First-principles data

r2SCAN+rVV10 on rev-vdW-DF2 geometries run on bare Co(0001), ordered monolayer of the carboxylic acid C13H10O2 (R-COOH → RCOO* + ½ H2, R = biphenyl-4-yl), 4.76 molecules per nm², 2 per cell (remark: not checked against measurements; uncertain by about 0.2 μB) finished: adsorption-induced change in the spin magnetic moment of the ferromagnetic slab = 0.2 μB per molecule
BEEF-vdW on rev-vdW-DF2 geometries run on bare Ni(111), ordered monolayer of the alcohol C4H10O (R-OH → RO* + ½ H2, R = butyl), 5.5 molecules per nm², 2 per cell (remark: not checked against measurements; uncertain by about 0.2 μB) finished: adsorption-induced change in the spin magnetic moment of the ferromagnetic slab = 0.1 μB per molecule